Simulation summary

Formula & Case & Theory & Remark & Result \\
\hline
monolayer WSSe (S side down) on TaN(110) & - & r2SCAN+rVV10 with HSE06 band edges & this method failed a lab check: a barrier's change between two contacts, against spectra & Schottky barrier Φ$_n$ 0.409 eV; Schottky barrier Φ$_p$ 1.521 eV \\
Y$_5$Ge$_3$ on GaN (000-1) & - & r2SCAN with HSE06 band edges & this method failed its lab check & Schottky barrier Φ$_n$ 1.36 eV; Schottky barrier Φ$_p$ 1.79 eV \\
I4/m Hf5Te4(110) on P21/m HfS3(001) & - & r2SCAN+rVV10 with HSE06 band edges & this method failed a lab check: a barrier's change between two metals on one substrate & Schottky barrier Φ$_n$ 0.10 eV; Schottky barrier Φ$_p$ 1.84 eV \\
CaSi on Si (100), with segregated S & - & r2SCAN with HSE06 band edges & this method failed its lab check & Schottky barrier Φ$_n$ 0.63 eV; Schottky barrier Φ$_p$ 0.49 eV \\
orthorhombic VB (010) contact to hexagonal MoTe$_2$ (0001) & - & r2SCAN+rVV10 with HSE06 band edges & this method failed a lab check: a barrier's change between two metals on one substrate & Schottky barrier Φ$_n$ 0.34 eV; Schottky barrier Φ$_p$ 0.87 eV \\
Gd5Si3 on Si(111), with segregated Al & - & r2SCAN with HSE06 band edges & this method failed its lab check; 4f levels left out & Schottky barrier Φ$_n$ 0.38 eV; Schottky barrier Φ$_p$ 0.74 eV \\
VSi$_2$ on Si (100), with segregated Ga & - & r2SCAN with HSE06 band edges & this method failed its lab check & Schottky barrier Φ$_n$ 0.62 eV; Schottky barrier Φ$_p$ 0.50 eV \\
hexagonal Ta$_2$GaC (0001) contact to rhombohedral RbHoO$_2$ (0001) & - & r2SCAN+rVV10 with HSE06 band edges & this method failed a lab check: a barrier's change between two metals on one substrate; 4f levels left out & Schottky barrier Φ$_n$ 4.33 eV; Schottky barrier Φ$_p$ 0.73 eV \\
orthorhombic Y$_3$Ge$_5$ (011) contact to orthorhombic SrBi$_2$Ta$_2$O$_9$ (100) & - & r2SCAN+rVV10 with HSE06 band edges & this method failed a lab check: a barrier's change between two metals on one substrate & Schottky barrier Φ$_n$ 0.22 eV; Schottky barrier Φ$_p$ 3.51 eV \\
a-Be$_{0.9}$Lu$_{0.1}$O$_{0.64}$N$_{0.27}$ on a GaN substrate & - & r2SCAN with hybrid band edges & a learned potential made the glass; this method failed a lab check: barrier for electrons & electron barrier height 2.128 eV \\
rhombohedral Bi (0001) contact to rhombohedral In$_6$WO$_{12}$ (0001) & - & r2SCAN+rVV10 with HSE06 band edges & this method failed a lab check: a barrier's change between two metals on one substrate & Schottky barrier Φ$_n$ 0.41 eV; Schottky barrier Φ$_p$ 3.31 eV \\
interfacial germanium impurity on silicon lattice sites, CoSi$_2$(001) on Si(001), sevenfold interface & 1.69×10¹⁴ atoms/cm² & HSE06 & an idealized interface; the same calculation in r2SCAN failed its lab check & electron Schottky barrier height 0.68 eV; valence-band Schottky barrier 0.47 eV \\
δ-Ni$_2$Si (101) contact to cubic AlP (110) & - & r2SCAN+rVV10 with HSE06 band edges & this method failed a lab check: a barrier's change between two metals on one substrate & Schottky barrier Φ$_n$ 0.80 eV; Schottky barrier Φ$_p$ 1.47 eV \\
bcc Cr (111) contact to cubic Mg$_2$Sn (111) & - & r2SCAN+rVV10 with HSE06 band edges & this method failed a lab check: a barrier's change between two metals on one substrate & Schottky barrier Φ$_n$ 0.01 eV; Schottky barrier Φ$_p$ 0.03 eV \\
WSi$_2$ on Si (100), with segregated Al & - & r2SCAN with HSE06 band edges & this method failed its lab check & Schottky barrier Φ$_n$ 0.68 eV; Schottky barrier Φ$_p$ 0.44 eV \\
Pbcn W2C(010) on P21/m ZrS3(001) & - & r2SCAN+rVV10 with HSE06 band edges & this method failed a lab check: a barrier's change between two metals on one substrate & Schottky barrier Φ$_n$ 0.31 eV; Schottky barrier Φ$_p$ 1.66 eV \\
P-3m1 NiTe2(0001) on Fm-3m Rb2PtCl6(111) & - & r2SCAN+rVV10 with HSE06 band edges & this method failed a lab check: a barrier's change between two metals on one substrate & Schottky barrier Φ$_n$ 0.50 eV; Schottky barrier Φ$_p$ 2.51 eV \\
a-Ga$_{0.7}$Al$_{0.3}$O$_{1.5}$ on a 4H-SiC substrate & - & r2SCAN with hybrid band edges & a learned potential made the glass; this method failed a lab check: barrier for electrons & electron barrier height -0.506 eV \\
bcc Mo (100) contact to monoclinic BiScO$_3$ (010) & - & r2SCAN+rVV10 with HSE06 band edges & this method failed a lab check: a barrier's change between two metals on one substrate & Schottky barrier Φ$_n$ 1.20 eV; Schottky barrier Φ$_p$ 2.38 eV \\
HfS$_2$ monolayer/Y (0001) interface & - & r2SCAN+rVV10 with HSE06 band edges & this method failed a lab check: a barrier's change between two contacts, against spectra & Schottky barrier Φ$_n$ 0.314 eV; Schottky barrier Φ$_p$ 1.739 eV \\
LaNi$_5$ on 4H-SiC (000-1) & - & r2SCAN with HSE06 band edges & this method failed its lab check & Schottky barrier Φ$_n$ 1.13 eV; Schottky barrier Φ$_p$ 2.01 eV \\
cementite-type Cr$_3$C (010) contact to SiC (110) [F-43m] & - & r2SCAN+rVV10 with HSE06 band edges & this method failed a lab check: a barrier's change between two metals on one substrate & Schottky barrier Φ$_n$ 0.43 eV; Schottky barrier Φ$_p$ 1.80 eV \\
a-SiZnO$_3$ on a 4H-SiC substrate & - & r2SCAN with hybrid band edges & a learned potential made the glass; this method failed a lab check: barrier for electrons & electron barrier height 0.456 eV \\
trigonal Ti$_3$O (0001) contact to trigonal SnSe$_2$ (0001) & - & r2SCAN+rVV10 with HSE06 band edges & this method failed a lab check: a barrier's change between two metals on one substrate & Schottky barrier Φ$_n$ 0.35 eV; Schottky barrier Φ$_p$ 0.92 eV \\